Calculated properties

MgV2Pt3Ge3 (Imm2)
functional: SCAN
formation energy from the elements: -0.78 eV atom⁻¹

Ba3SnS (Pnma)
functional: r2SCAN+rVV10
formation energy from the elements: -1.41 eV atom⁻¹

GeIrSe (Pca2_1)
functional: r2SCAN+rVV10
formation energy from the elements: -0.29 eV atom⁻¹

InGa4S5 (Pnnm)
functional: r2SCAN+rVV10
formation energy from the elements: -0.74 eV atom⁻¹

rock-salt GeS (Fm-3m)
functional: r2SCAN+D4
formation energy from the elements: -0.17 eV atom⁻¹
measured: GeS (Pnma): formation enthalpy = -69 kJ/mol (298 K)

In5Nb11O30 (R3m)
functional: DFT-r2SCAN
formation energy from the elements: -2.54 eV atom⁻¹

Na2PbNiO4 (P2/m)
functional: r2SCAN+U
formation energy from the elements: -1.46 eV atom⁻¹

KGa2F6 (F-43m)
functional: DFT-r2SCAN
formation energy from the elements: -2.67 eV atom⁻¹